Simulation summary

Q: What does r2SCAN+D3(BJ)-ATM give for La₂RuAlO₆ (R3̄)?
A: The density of states within about 0.2 eV of the Fermi level is 0.425 states/eV per atom, the spin polarisation near the Fermi level is -99.84 % and the largest spin moment on one atom is 0.647 μB.

Q: What does r2SCAN+rVV10 give for the (110) surface of Ti2Nb2CN3 (P4mm) (10.8 Å film)?
A: The density of states within about 0.2 eV of the Fermi level is 0.393 states/eV per atom.

Q: What does PBEsol give for a (0001) film of Ti4In3 (about 12 Å thick ({0001} on the underlying hexagonal axes), with Ga for the outermost In)?
A: The density of states within about 0.2 eV of the Fermi level is 1.159 states/eV per atom, the spin polarisation near the Fermi level is 9.85 % and the largest spin moment on one atom is 0.646 μB.

Task: estimate the HSE03+SOC result for the Zr₂MoAu(110) surface (P4/mmm) (t_film = 9.6 Å).
Answer: density of states within about 0.2 eV of the Fermi level 0.685 states/eV per atom

Task: estimate the PBEsol result for FeCo₄Pt₅ (Pmmm).
Answer: density of states within about 0.2 eV of the Fermi level 1.057 states/eV per atom, spin polarisation near the Fermi level -60.92 %, shear modulus (Hill average) 120.5 GPa, Young's modulus (Hill average) 310.7 GPa, largest spin moment on one atom 2.948 μB and Poisson's ratio (Hill average) 0.290

Task: estimate the r2SCAN result for the Co₄Cu(101̄1) surface (R3̄m) (t_film = 4.2 Å).
Answer: density of states within about 0.2 eV of the Fermi level 0.687 states/eV per atom, spin polarisation near the Fermi level -59.17 % and largest spin moment on one atom 2.058 μB

Task: estimate the LDA result for the W₃Al₈(100) surface (C2/m) (t_film = 8.9 Å).
Answer: density of states within about 0.2 eV of the Fermi level 0.588 states/eV per atom

Q: What does r2SCAN give for Co₄AgAl₅ (P4/mmm)?
A: The density of states within about 0.2 eV of the Fermi level is 0.449 states/eV per atom.

Task: estimate the PBEsol result for the Fe₅Pt(112̄0) surface (R3̄m) (t_film = 5.8 Å) (remark: not the ground state).
Answer: density of states within about 0.2 eV of the Fermi level 1.111 states/eV per atom, spin polarisation near the Fermi level -34.84 % and largest spin moment on one atom 3.003 μB

Q: What does r2SCAN give for the Ti₂FePt(110) surface (P4/mmm) (t_film = 6.0 Å)?
A: The density of states within about 0.2 eV of the Fermi level is 0.646 states/eV per atom.

Q: What does LDA give for a (010)-oriented slab of PtNi₂ (approx. thickness 11 Å, Fe instead of the outermost Ni)?
A: The density of states within about 0.2 eV of the Fermi level is 1.383 states/eV per atom, the spin polarisation near the Fermi level is -56.44 % and the largest spin moment on one atom is 3.063 μB.

Task: estimate the r2SCAN+SOC result for the (100) surface of Ag8Ga (I4/mmm) (8.5 Å film).
Answer: density of states within about 0.2 eV of the Fermi level 0.335 states/eV per atom